Calculations on an ordinary bond between two As atoms in the near-interface region of Al₂O₃ on (001)-oriented, As-terminated GaAs (1.5 Å into the GaAs from interface 2, the lower As-terminated (001) face of GaAs against Al2O3, at a site bonded to 1 Al + 1 As + 2 Ga) with DFT (r2SCAN) (remark: one site in one model; one charge is only metastable; a lower state of another sort isn't counted; a charge may be bound only by the small cell; the same calculation in HSE06 missed its lab check) yield a transition level above valence band of GaAs (0/-1) of 0.97 eV.
With HISS, we obtain for oxygen vacancy (V_O) in the vicinity of the HfO₂/GaAs(110) interface (interface 1, upper (110) surface of GaAs adjoining HfO₂: site 0.0 Å within GaAs, bonded to 1 Ga + 1 Hf) (remark: one site in one model; the same calculation in HSE06 missed its lab check) a transition level above valence band of GaAs (+2/0) of 0.11 eV and a transition level above valence band of GaAs (0/-2) of 1.44 eV.
Calculations on an As vacancy near the interface of Al₀.₂₅Ga₀.₇₅As strained in-plane to the GaAs(001) lattice (depth 0.7 Å in GaAs from interface 1, 4 Ga nearest neighbours) with TASK (remark: one site in one model; the defect moves or rebonds away from this site; not converged with the cell's size; the same calculation in HSE06 missed its lab check) yield a transition level above valence band of GaAs (-1/-3) of 0.80 eV.